Computed values

At the LAK on r2SCAN geometries level, an In atom (bonded to 5 O; 3.95 Å from the defect) at interstitial H (charge -1; as H on metal; nearest metals Zn at 1.7 Å, In at 2.1 Å, In at 2.2 Å, In at 3.0 Å and In at 3.0 Å) in amorphous In-Zn mixed oxide with a molar In-to-Zn ratio of 2:1 (remark: such values missed their lab check, which had only other elements; a learned potential made the glass; usually not the lowest form at this charge; the sign means little, as η is near 1) shows an indium-115 quadrupolar coupling C_Q of -233 MHz.